With HSEsol, we obtain for Cr$_{2}$Ni (space group Fmmm) (on the lattice of Nb2Ni) a computed bandgap of 0.0 eV.